HSE06, intrinsic part, bands filled at 300 K gives Ba2Ta5O9 (space group #123) a spin-Hall conductivity (SHC) at the HSE06 level of -37 ħ/e S/cm and a HSE06 spin Hall conductivity with spin polarization parallel to the spin current of 26 ħ/e S/cm.

DFT-r2SCAN gives the (001) surface of TiGe3O8 (space group Immm) an ionization potential of 8.10 eV.